DFT results

HISS run on self-trapped holes (a peroxide at charge +2) in amorphous In-Ga oxide (In:Ga = 3:1), on atoms within a few Å of an O site at the top of the valence band, originally bonded to In at 2.03 Å, In at 2.05 Å, In at 2.21 Å (remark: a learned potential made the glass; not checked against measurements, and a related check on crystals missed; one site in one model) finished: trap depth Ec − Et (2+/0) = 1.65 eV, trap level Et − Ev (2+/0) = 1.55 eV